Calculated properties

We ran HSE06@PBE on ordered Ge0.8Si0.2 (100) (C2/m, #12) (H-capped slab of thickness 11.5 Å) and found that its CBM depth below vacuum is 3.34 eV.